InAlN2 (Pm)
functional: LDA
ΔHf: -1.03 eV atom⁻¹